Computed values

MACE-MPA-0 (machine-learned potential) gives Ag12Al5Zn in P-62m a compression modulus of 88 GPa.
PBEsol+SOC predicts that Li2ReBr6 in P-31m (remark: not the ground state) has a total magnetic moment per atom of 0.32 Bohr magnetons per atom.